When ZrO2:Ti (6.25 cat%) in the monoclinic P21/c phase (no applied stress, one SQS realization with cell contents Zr30Ti2O64) is calculated with DFT (PBEsol) (remark: not checked against measurements), the E − E_Pca2_1 is -55.8 meV per formula unit.
When wurtzite-structure AlN containing 16.7 at.% magnesium and 16.7 at.% titanium relative to total cations ((0001) film, εxx = εyy = +1%, single SQS cell (Al32Mg8Ti8N48)) is calculated with DFT-LDA (remark: not checked against measurements), the unit-cell dimension a is 3.200 Å and the unit-cell edge c is 4.903 Å.
When the reaction SiH(NMe2)3 → Si(NMe2)3* + H* (SiH(NMe2)3 = tris(dimethylamino)silane) at a full inhibitor layer of aniline (bound by aniline → C6H6N* + ½ H2; 2.0 per nm²) on clean W(110) (supercell area 1.48 nm², p_gas = 10 Pa) is calculated with transition-state theory on rev-vdW-DF2//r2SCAN+rVV10 (remark: not checked against measurements; its electronic state is in doubt; with estimated vibrations), the Arrhenius activation energy for reaction from the adsorbed state (250 °C) is 0.60 eV and the common logarithm of the forward reaction rate coefficient (per second, from the adsorbed state) at 250 °C is 4.6.
When N2O adsorbed on Ru(0001) is calculated with optB88-vdW//rev-vdW-DF2 (remark: the same calculation in rev-vdW-DF2 missed its lab check; some starts fell apart, so it may be short-lived), the adsorption energy E_ads (negative = bound) is -1.22 eV and the formation energy (gas-phase references: NH3, H2O, H2) is 3.08 eV.
We ran LDA on r2SCAN geometries on shear displacement of 1/2[1-10] across the (111) slip plane in gallium arsenide (GaAs) in #216 (on the shuffle plane) (remark: not checked against measurements) and found that its unstable stacking fault energy γ_usf with in-plane relaxation also allowed is 1098 mJ/m².
We ran r2SCAN+rVV10 on a freestanding (001)-oriented monoclinic Hf0.5Zr0.5O2 (P21/c) thin film with a thickness of 8 cation layers (layer-by-layer Hf/Zr alternation, 2 O per surface exchanged for F (2 F per O) in a 27 Å² cell) (remark: not checked against measurements) and found that its deviation of the cation interplanar spacing d_1,2 from its bulk value (planes indexed from the higher-vacuum-level surface) is 1.3 %, its deviation of the cation interplanar spacing d_2,3 from its bulk value (planes indexed from the higher-vacuum-level surface) is -0.2 %, its deviation of the cation interplanar spacing d_3,4 from its bulk value (planes indexed from the higher-vacuum-level surface) is -0.1 %, its deviation of the cation interplanar spacing d_4,5 from its bulk value (planes indexed from the higher-vacuum-level surface) is -0.1 %, its deviation of the cation interplanar spacing d_5,6 from its bulk value (planes indexed from the higher-vacuum-level surface) is -0.1 % and its deviation of the cation interplanar spacing d_6,7 from its bulk value (planes indexed from the higher-vacuum-level surface) is -0.3 %.
We ran HSE06 (partly with r2SCAN force constants) + T-matrix and Boltzmann transport on Pb on Al's site in wurtzite AlN in P63mc (charge +1, no free-carrier scattering, 1e20 defects/cm³) (remark: the same calculation in r2SCAN missed its lab check on dopants that give free carriers; the defect's scattering is probably a little low; from a small supercell, whose images affect the defect strongly) and found that its mean defect-induced phonon scattering rate at 2 THz is 18 ns⁻¹, its mean defect-induced phonon scattering rate at 3 THz is 850 ns⁻¹, its mean defect-induced phonon scattering rate at 4 THz is 170 ns⁻¹, its mean defect-induced phonon scattering rate at 6 THz is 63 ns⁻¹, its mean defect-induced phonon scattering rate at 8 THz is 81 ns⁻¹ and its mean defect-induced phonon scattering rate at 12 THz is 83 ns⁻¹.
When a zinc dopant on a beryllium site in wurtzite BeO in #186 (uncharged) is calculated with HSE06 (partly with r2SCAN force constants) + T-matrix (remark: not checked against measurements), the resonance frequency for phonon scattering is 4.7 THz.
We ran optB88-vdW//rev-vdW-DF2 on MoO2I adsorbed on Mo(110) precovered with 8.9 C per nm² (1.12 nm² cell) (remark: the same calculation in rev-vdW-DF2 missed its lab check on clean surfaces; the surface itself rearranges; the layer rearranges into a higher form than its reference, and a lower one may exist; a bond is so stretched that an adsorbate may be little more than its pieces; an adsorbed state may be short-lived; the layer has a lower arrangement that the search missed; may include a further rebuilding of the surface) and found that its E_ads − E_ads(clean surface), positive if weaker is -0.03 eV.
When single Cr atom on free-standing monolayer 1H-MoS2 with a single Mo vacancy is calculated with HSE06+rVV10 on r2SCAN+rVV10 geometries (remark: the same calculation in r2SCAN+rVV10 missed its lab check), the maximum binding energy over all sites, relative to the free atom (positive = bound) is 9.80 eV and the energy at the most stable site relative to an adatom on the pristine sheet is -8.59 eV.
When the hydrogen–oxygen complex (H_i–O_i) in indium gallium zinc oxide (InGaZnO4) in #10 (Ga and Zn ordered in rows, charge -1, C1 but nearly Cs symmetry, local vibrational mode: the 3rd highest of 4 found about its light atoms) is calculated with DFT (r2SCAN) (remark: its lab check passed, but had no case like this; the defect has a further local mode, which wasn't calculated), the harmonic ¹⁶O → ¹⁸O isotope shift for the defect O atom is -6.7 cm^-1.
When Fe on Si's site in alpha-quartz SiO2 in P3221 (in its lowest form at each charge) is calculated with DD-r2SCAN (remark: the supercell may bias an open shell's anisotropy; not checked against measurements), the minimum eigenvalue of the elastic dipole tensor P(q = -1), electron chemical potential at the VBM (positive for a defect that expands the host) is 0.9 eV, the median eigenvalue of Pij for q = -1 and EF = Ev (positive = lattice expansion) is 2.2 eV and the largest eigenvalue of the defect force-dipole tensor at charge -1, with the Fermi level at the valence band edge (positive when the defect expands the lattice) is 6.7 eV.
When MoOF4 adsorbed on a full inhibitor layer of acetylacetone (enol) (bound by Hacac + OH* → C5H7O2* + H2O; 3.6 per nm²), less one molecule per cell, on amorphous Al2O3 with 7.2 OH per nm² (1.11 nm² cell) is calculated with r2SCAN+rVV10 (remark: not checked against measurements; one patch of a glass that a learned potential made; the slab has a lower form), the molecular adsorption energy (negative if bound) is -1.29 eV.
When gaseous HfClBr2 (name: dibromochlorohafnium) is calculated with ωB97M-V//ωB97X-D3(BJ), the cation energy change on optimisation from the neutral molecule's geometry is -0.22 eV and the ΔE_relax (anion, neutral geometry → anion geometry) is -0.03 eV.
We ran DFT (r2SCAN) on rhenium nitride (Re3N) in #187 (remark: not checked against measurements) and found that its electron-phonon coupling constant λ is 0.495, its transport e-ph coupling strength in the a direction, λtr,a is 0.533, its c-axis transport electron–phonon coupling constant is 0.538 and its ωln (log-averaged phonon frequency) is 24.1 meV.
We ran DFT (r2SCAN) on an additional molybdenum atom in the amorphous TiO2 matrix (net charge +6, mean of per-cell minimum-energy sites) (remark: a learned potential made the glass) and found that its atoms-in-molecules (AIM) charge on Mo is 2.83 e and its total spin moment M_tot is 0 μ_B.
When an ordered monolayer of the carboxylic acid C7H6O2 (R-COOH → RCOO* + H*, R = phenyl, H* on a surface anion) on unmodified HfO2(-111) in the monoclinic phase (Γ = 2.29 molecules nm⁻², 1/cell) is calculated with rev-vdW-DF2 (remark: this kind of calculation missed its lab check; such changes were mostly too negative), the work function change upon coating (vacuum level shift, no band bending) is -1.87 eV.
When gaseous ZrMeCl3⁻ (doublet, anion of: trichloro(methyl)zirconium) is calculated with ωB97X-D3(BJ), the Zr Hirshfeld charge is 0.37 e, the total Hirshfeld charge of the methyl group is -0.32 e, the Hirshfeld partial charge on each chlorine atom is -0.34 e, the Hirshfeld spin density on Zr is 0.84, the Hirshfeld spin on the Me ligand is 0.04 and the Hirshfeld atomic spin population of each Cl is 0.04.
When a germanium dopant on a gallium site in zinc blende GaP (+1 charge state, 1 × 10²⁰ defects per cm³, excluding phonon scattering by free carriers) is calculated with HSE06 (partly with r2SCAN force constants) + T-matrix and Boltzmann transport (remark: the same calculation in r2SCAN missed its lab check on dopants that give free carriers; the defect's scattering is probably a little low), the 200 K lattice thermal conductivity is 169 W/(m·K), the 400 K lattice thermal conductivity is 74.0 W/(m·K) and the 600 K lattice thermal conductivity is 45.2 W/(m·K).
When Si–H bond cleavage in SiF3-H by F⁻ in aqueous solution (explicit solvation by 3 further H2O, 1 mol dm⁻³ etchant, by an associative mechanism) is calculated with ωB97M-V/SMD//B3LYP-D4 (remark: this method missed its lab check), the relative Gibbs energy of the pre-reactive complex (25 °C, separated reactants as zero) is 28.8 kJ/mol, the Gibbs free energy of the first intermediate (adduct) relative to the separated reactants at 25 °C is -34.6 kJ/mol, the ΔG of TS2 vs. separated reactants (Si–O formation, 25 °C) is -16.5 kJ/mol, the Gibbs energy ΔG of the 2nd intermediate (addition complex) relative to the infinitely separated reactants at 25 °C is -21.4 kJ/mol, the Gibbs energy of the third transition state relative to the separated reactants (Si-H breaks and 3 H transfers, 25 °C) is 41.6 kJ/mol and the relative Gibbs energy of the post-reaction complex (25 °C, separated reactants as zero) is -120.3 kJ/mol.
We ran LAK + Boltzmann transport with a constant relaxation time on intermetallic NaAuIn2 in #63 (at the r2SCAN equilibrium geometry, lattice constants ordered a < c < b) (remark: the same calculation in r2SCAN missed its lab check on Hall coefficients for a constant mean free path; the mean Hall coefficient's sign depends on the scattering that is assumed) and found that its ordinary Hall coefficient for B ∥ a and ωcτ ≪ 1 at 295 K (RH < 0 for electrons) is -4.25 ×10⁻¹⁰ m³/C, its ordinary RH (B ∥ b, B → 0, 295 K) is -0.597 ×10⁻¹⁰ m³/C, its low-field ordinary Hall coefficient RH at 295 K for B ∥ c is 2.27 ×10⁻¹⁰ m³/C and its orientationally averaged weak-field ordinary Hall coefficient at 295 K is -0.862 ×10⁻¹⁰ m³/C.
When an isolated Ne⁰–Al⁰ atom pair (lowest state identified, spin-unrestricted SCF) is calculated with scalar-relativistic r2SCAN, the mean-square total spin ⟨S²⟩ at a distance of 0.1 Å is 3.75, the mean-square total spin ⟨S²⟩ at a distance of 0.15 Å is 0.75, the mean-square total spin ⟨S²⟩ at a distance of 0.2 Å is 0.76, the mean-square total spin ⟨S²⟩ at a distance of 0.25 Å is 0.77, the mean-square total spin ⟨S²⟩ at a distance of 0.3 Å is 0.77 and the mean-square total spin ⟨S²⟩ at a distance of 0.35 Å is 0.77.
We ran DD-r2SCAN on Os on Si's site in β-Si3N4 in P63/m (in its lowest form at each charge) (remark: not checked against measurements) and found that its lowest eigenvalue of the elastic dipole tensor in charge state 0 (positive for lattice expansion) is 3.9 eV, its P2 (q = 0), elastic dipole tensor eigenvalue with P1 ≤ P2 ≤ P3 (positive for expansion) is 14.8 eV and its highest principal component of the elastic dipole tensor, P_max (charge state 0, positive for expansion of the host) is 16.2 eV.
When indium phosphide (InP) in #216 (under [210] uniaxial tensile stress) is calculated with RPBE (remark: the same calculation in r2SCAN missed its lab check), the ideal tensile strength (first maximum of the true stress) is 10.8 GPa.
When one impact of a neutral 56 eV Ar atom on graphite(0001) (incident along the normal, aimed at a point 0.1 Å from the middle of the widest gap between the top atoms, on a line that passes 1.32 Å from C at the top and 1.36 Å from C at the top, slab at 0 K, at the moment of the greatest force on the projectile) is calculated with r2SCAN+rVV10 on r2SCAN geometries (remark: not checked against measurements; one trajectory, not a mean), the potential energy relative to the slab at rest and the projectile at infinity is 22.85 eV.
We ran B3LYP-D4/C-PCM on the first transition state in the aqueous cleavage of the B-O bond of B(OH)2-OSi(OH)3 (a cluster model of borosilicate glass) by water (helped by HF) (3 further explicit waters, etchant at 1 mol/L, associative path; at this point: B-O forms) and found that its B–O distance to the leaving group is 1.399 Å, its abs(ν_imag) is 227 cm^-1, its bond-forming B–O distance is 1.948 Å and its ∠(incoming group···central atom–leaving group) is 99 °.
We ran ωB97M-V/SMD//B3LYP-D4 on the first intermediate (IM1) of the aqueous Si(OH)3-OSi(OH)3 + H2SO4 reaction (Si–O cleavage, SiO2 cluster model) (3 further explicit waters, etchant at 1 mol/L, its parts already together, associative path; at this point: adduct) and found that its WBI(Si–O_leaving) is 0.69, its charge of the central Si in Knizia's intrinsic atomic orbital scheme is 1.89 e and its IAO charge on the leaving O is -1.03 e.
When the reaction NMe3 → C3H8N* + H* (by C-H scission; NMe3 = trimethylamine) on clean Cu(111) (lateral cell area: 0.88 nm²) is calculated with optB88-vdW//r2SCAN+rVV10 (remark: r2SCAN+rVV10 missed its lab check on barriers), the ETS − EIS, with the adsorbed state as initial state (IS) is 1.18 eV and the transition-state energy relative to the separated reactants is 0.29 eV.
We ran DFT (r2SCAN) on InGaZnO4 (R3m) with F on 6.25% of the O sites (3.1×10²¹ cm⁻³) (crystal with Ga and Zn in separate layers, periodic array of neutral dopants, site beside 1 Ga and 3 Zn, at the undoped r2SCAN lattice, site symmetry 3m, no spin-orbit coupling) (remark: not checked against measurements; another form is close in energy, and other methods may prefer it) and found that its valence band edge shift due to doping (lowest split component) is -0.994 eV, its spectral weight w of the lowest-lying state split from the VB edge is 8 %, its energy shift upon doping of the second-lowest component of the split valence band maximum is -0.276 eV and its second-lowest-sublevel spectral weight of the split valence band edge Ev is 70 %.
We ran ωB97M-V/SMD//B3LYP-D4 on the intermediate in the aqueous cleavage of the Si-O bond of Si-OH at a corner of the cube Si8O12, whose other corners bear H (a cluster model of SiO2) by HF (3 further explicit waters, etchant at 1 mol/L, associative path; at this point: adduct) and found that its WBI(Si–O_leaving) is 0.48, its charge of the central Si in Knizia's intrinsic atomic orbital scheme is 1.90 e, its IAO charge on the leaving O is -0.72 e and its WBI(Si–F, new bond) is 0.39.
We ran LAK on r2SCAN geometries on a Zn atom (bonded to 5 O; to 4 O without the defect; 3.84 Å from the defect) at an O vacancy (charge 0; the missing O was bonded to 1 In, 1 Ga and 1 Zn; nearest metals Ga at 1.4 Å, Zn at 1.5 Å, In at 2.8 Å, Ga at 3.3 Å and Zn at 3.5 Å) in non-crystalline In–Ga–Zn oxide with [In]:[Ga]:[Zn] = 1:1:4 (remark: such values missed their lab check; a learned potential made the glass) and found that its ⁶⁷Zn quadrupole coupling C_Q (eQV_zz/h) is 15.6 MHz.
We ran DFT (PBEsol) on the band of the rock of CH3 bonded to Si (the highest in wavenumber of 3 such; 3 modes per cell) at the reacting site after the step O-H* + SiMe3(NMe2) → O-SiMe3* + HNMe2 on hydroxylated (-111) face of monoclinic-phase ZrO2 with bridge-bonded OH at an areal density of 4.5 nm⁻² (lateral cell size 1.3 nm²) (remark: not checked against measurements; the product may have lower forms) and found that its integrated IR absorption intensity per cell, polarised along the surface normal is 2.1 km/mol.